{"formula": "H-terminated Si(100)-(2×1), one H per dimer atom", "case": "etch step (*Si)SiF3 + H2O(g) → *SiH + SiF3(OH)(g) (H2O breaking the last Si-Si back bond; once the site has reacted with 2 HF), surface unit cell of 1.18 nm²", "xc": "r2SCAN+rVV10", "Si-O distance at the transition state (a bond that the reaction forms) [Å]": 1.75, "Si-H distance at the transition state (a bond that the reaction forms) [Å]": 2.05, "O-H distance at the transition state (a bond that the reaction breaks) [Å]": 1.08, "Si-Si distance at the transition state (a bond that the reaction breaks) [Å]": 2.90, "lower bound on the transition state's imaginary frequency [cm-1]": 673}
{"formula": "zinc blende AlN with Zn on 16.7% of the cation sites and Si on 16.7% of the cation sites", "case": "stress-free, one quasi-random Al32Zn8Si8N48 cell", "xc": "DFT (LDA)", "remark": "not checked against measurements", "energy relative to the wurtzite phase [meV per formula unit]": -4.4}